| crystal | case | method | shortest bond from adsorbate C to surface Mo [Å] |
|---|---|---|---|
| SiMe3(NHSiMe3) adsorbed on bare Mo(110) | molecularly adsorbed at 0.89 per nm² | rev-vdW-DF2 | 2.65 |